With r2SCAN+rVV10, we obtain for substitutional Ru on the Ir site in Mg<sub>2</sub>IrInO<sub>6</sub> in R3 (on 1 of 4 sublattice sites) (remark: not the ground state; doubtful: the cells may differ in a second way, such as a distortion that only some of them made, so their differences needn't come from the stated change) a substitution energy of -1.39 eV. With vdW-DF-C09, we obtain for S substituting for Se in Ge3SeTe2 in P3m1 (1 in 4) (remark: doubtful: it includes the strain energy of another functional's geometry) a substitution energy of -0.29 eV. Calculations on substitutional Ga on the In site in Mg<sub>8</sub>Ag<sub>2</sub>In in Imm2 (on 1 of 4 sublattice sites) with DFT (LDA) (remark: doubtful: it includes the strain energy of another functional's geometry) yield a substitution energy of -0.16 eV. Calculations on Sn substituting for In (site 2 of 2) in Sc12ZnIn3 in P4/mmm (1 in 6) with hybrid DFT (HSE06) (remark: doubtful: it includes the strain energy of another functional's geometry) yield a substitution energy of -0.47 eV. Calculations on substitutional Cu on the Au site (14-fold site) in CaNi<sub>4</sub>Au<sub>8</sub> in C2/m (on 1 of 16 sublattice sites) with DFT-PBEsol yield a substitution energy of 0.26 eV. With SCAN, we obtain for substitutional Ga on the Sn site in SnSi<sub>7</sub> in I-42m (on 1 of 4 sublattice sites) (remark: doubtful: it includes the strain energy of another functional's geometry) a substitution energy of 0.22 eV. Calculations on Pt substituting for Ga in Sc2AgGa in Fm-3m (1 in 8) with rMS-RPBEl (remark: doubtful: it includes the strain energy of another functional's geometry) yield a substitution energy of -1.28 eV. Calculations on Cr substituting for Ti in γ-TiAl in P4/mmm (1 in 16) with PET-OMat-S (machine-learned potential) yield a substitution energy of 0.85 eV.